{"compound": "MgPt2Zn2Ga2", "space_group": "R-3m", "method": "r2SCAN meta-GGA", "g(EF) [per eV per atom]": 0.21}